At the r2SCAN meta-GGA level, NaSCN (space group Pnma) shows a calculated E_g of 4.58 eV. At the r2SCAN meta-GGA level, Zn6InGa12 (space group R-3m) shows an abs. cross section per particle volume (small sphere in water, 400–700 nm) of 4.3 μm²/μm³ and an abs. cross section per particle volume (small sphere in water, 700–1350 nm) of 0.99 μm²/μm³. At the r2SCAN meta-GGA level, Sc2ZrNiAg2Al3 (space group Amm2) shows a R(450 nm) of 50 %, a R(550 nm) of 50 %, a R(633 nm) of 53 % and a R(650 nm) of 55 %. According to r2SCAN+rVV10, AuBi2 (space group Pa-3) has a plasma energy ħω_p of 4.94 eV, an RMS Fermi velocity of 7.80 ×10⁵ m/s and a ρ_0λ product of 16.5 ×10⁻¹⁶ Ω m². At the r2SCAN meta-GGA level, Y4CoB14 (space group P4/mnc) shows a Bader partial charge averaged over Y sites of 1.79 e, a Bader partial charge averaged over Co sites of -0.05 e and a Bader partial charge averaged over B sites of -0.51 e. According to r2SCAN meta-GGA, La3Cu2Au4 (space group C2/m) has a gold 5d occupation number per atom of 9.6 and a barycentre of the filled part of the Au 5d band referenced to the Fermi energy of -4.95 eV. According to r2SCAN meta-GGA, Li3BS3 (space group Pnma) has a shear elastic modulus of 13.3 GPa, an elastic modulus of 34.4 GPa, a Poisson ratio (ν) of 0.30, a density ρ of 1.68 g/cm^3, a B of 28.0 GPa and a universal elastic anisotropy (A_U) of 0.41. At the r2SCAN meta-GGA level, scheelite-type NaLaMo2O8 (space group I-4) shows a K/μ of 2.22, a longitudinal sound velocity of 4.86 km/s, a transverse wave speed c_T of 2.58 km/s, an average acoustic velocity of 2.88 km/s, a Debye temperature of 358 K and a minimum phonon thermal conductivity of 0.97 W m-1 K-1.